| compound | symmetry | case | method | remark | result |
|---|---|---|---|---|---|
| Nb₄MoSi₃C₈ | No. 156 | -0.8% biaxial strain parallel to (0001) | GGA-PBEsol | - | density of states within about 0.4 eV of the Fermi level 0.460 states/eV per atom; energy relative to the unstrained cell 1.893 meV/atom; mean in-plane stress, positive in tension -2.937 GPa |
| CsRb₂AsO₄ | No. 121 | - | MACE-MPA-0+D3(BJ) (machine-learned potential) | without LO-TO splitting | highest zone-center phonon 750 cm⁻¹ |